{"formula": "TlYGeBr6", "case": "(11-20)-oriented film, approximately 14 Å thick, indexed in the ordered unit cell, with Cl on the outermost Br sites", "xc": "HSE06", "calculated lowest direct bandgap [eV]": 4.180}
{"formula": "In2TeSe", "sg": "Cm", "case": "atomically thin sheet, 4L", "xc": "LDA", "calculated lowest direct bandgap [eV]": 1.000}
{"formula": "Cd5S3Te2 (11-20)", "sg": "R3m", "case": "film 8.6 angstroms in thickness", "xc": "HSE06", "calculated lowest direct bandgap [eV]": 2.188}
{"formula": "Al2BaS4", "case": "(100)-oriented film, approximately 8 Å thick, indexed in the ordered unit cell, with Se on the outermost S sites", "xc": "HSE06", "calculated lowest direct bandgap [eV]": 4.221}